First-principles data

[TASK] hydrogen interstitial (H_i) in the vicinity of the interface between HfO2/SiO2 and Si0.5Ge0.5(001) coherently strained to silicon, 6.7 Å into the Si0.5Ge0.5 from interface 1, the upper (001) face of Si0.5Ge0.5 against SiO2, bonded to 1 Ge + 1 Si at charge +1, bonded to 1 Si at charge -1 (remark: one site in one model; shallow levels aren't counted; includes a wider rearrangement of the stack; its depth differs with its charge): lowest-energy charge state with the Fermi level at the Si0.5Ge0.5 valence band edge = 1 e, q(EF = E_CBM), Si0.5Ge0.5 = -1 e
[TASK] Si vacancy (V_Si) near the interface of a coherent Si0.5Ge0.5 film on Si(001), 0.7 Å into the Si from interface 1, at a site bonded to 1 Ge + 3 Si (remark: one site in one model; shallow levels aren't counted; the defect moves or rebonds away from this site): lowest-energy charge state with the Fermi level at the Si0.5Ge0.5 valence band edge = -1 e, q(EF = E_CBM), Si0.5Ge0.5 = -2 e
[r2SCAN meta-GGA] H interstitial near the interface of SiO2 and Si0.5Ge0.5(001) strained to Si, within amorphous SiO2, 1.8 Å off interface 1, attached to 1 Si in charge state q = +1, to 1 Si in charge state q = -1 (remark: one site in one model; shallow levels aren't counted): lowest-energy charge state with the Fermi level at the Si0.5Ge0.5 valence band edge = 0.00 e, q(EF = E_CBM), Si0.5Ge0.5 = -1 e